r²SCAN+SOC predicts that conduction electrons in ZrCuGeAs (P4/nmm) (remark: The undoped crystal's own electrons and holes change the coefficient by 10 μV/K or more up to 10²¹ per cm³ at 300 K, up to 10²¹ at 600 K and up to 10²¹ at 900 K, and the second set's often at heavier doping and lower temperature too. Those values hang on the overlap, and on giving electrons and holes the same relaxation time. r2SCAN can close a real gap) has a thermopower S with 1e+18 carriers/cm³ at 300 K of -8 μV K⁻¹, a thermopower S with 1e+19 carriers/cm³ at 300 K of -8 μV K⁻¹ and a thermopower S with 1e+20 carriers/cm³ at 300 K of -8 μV K⁻¹.

r²SCAN+SOC predicts that MnAu4Bi (P4/mmm) has a Mn orbital moment for magnetization along the c axis of 0.011 μB and a m<sub>orb</sub>(Mn) for M ∥ a of -0.020 μB.

r²SCAN gives Cu14AuAl (Amm2) an EFG V<sub>zz</sub> (Au) of -6.93 ×10²¹ V/m², an electric field gradient asymmetry η at the gold nucleus of 0.53, a magnitude of e²qQ/h at the Au site of 91.7 MHz and a highest ν<sub>NQR</sub>(Au) of 47.9 MHz.

r²SCAN+rVV10 with HSE06 band edges predicts that the HoTl(110)/BiF<sub>3</sub>(010) interface (remark: this method failed a lab check: a barrier's change between two metals on one substrate; 4f levels left out) has an n-type barrier height of 0.06 eV.

r²SCAN+SOC predicts that FeNi3 (Pmmn) has a m<sub>orb</sub>(Fe) for M ∥ a of 0.056 μB and a Fe orbital moment for magnetization along the c axis of 0.054 μB.

r²SCAN with HSE06 band edges gives interstitial O in YInO3 (P63cm) (remark: further charges may be stable) a zero-phonon energy for hole capture at a centre of charge -2 of 2.16 eV.

HSE06+SOC predicts that the Sn<sub>0.09375</sub>Si<sub>0.90625</sub>/Ge<sub>0.5</sub>Si<sub>0.5</sub> heterojunction (substrate: Si<sub>0.25</sub>Ge<sub>0.75</sub>(001)) (remark: the electron barrier from the first layer into the second missed its lab check) has a conduction-band edge of Ge0.5Si0.5 above that of Sn0.09375Si0.90625 of 0.216 eV, a valence-band edge of Sn0.09375Si0.90625 above that of Ge0.5Si0.5 of -0.193 eV and a calculated energy gap of Sn0.09375Si0.90625 of 0.804 eV.

r²SCAN+rVV10 predicts that a ZrSi<sub>2</sub>(010)/Ca<sub>3</sub>BN<sub>3</sub>(110) stack has an interfacial dipole of 2.71 eV.